YSc2InN4 (space group I-4m2)
functional: PBEsol
elastic constant C13: 113.3 GPa
elastic constant C33: 343.8 GPa
elastic constant C44: 134.2 GPa
isotropic Poisson ratio (VRH): 0.227
polycrystalline P-wave velocity: 7.787 km/s
shear sound speed (polycrystalline): 4.630 km/s

hexagonal MoP
functional: optB88-vdW
elastic constant C13: 143.0 GPa
elastic constant C33: 459.6 GPa
elastic constant C44: 159.0 GPa